{"compound": "amorphous SiO2", "system": "one NO molecule, at one cell's bottleneck, in a ring of 7 Si and 7 O atoms, centred 2.07 Å from the nearest atom of the undisturbed glass, closest contact N to O 2.58 Å", "method": "r2SCAN on r2SCAN+rVV10 geometries", "remark": "not checked against measurements; a learned potential made the glass; the search can miss sites where the gas takes an electron or reacts", "barrier to permeation (highest point of the easiest path through the glass, relative to the free gas) [eV]": 0.78, "barrier to diffusion (highest point of the easiest path through the glass, relative to the lowest site) [eV]": 0.90}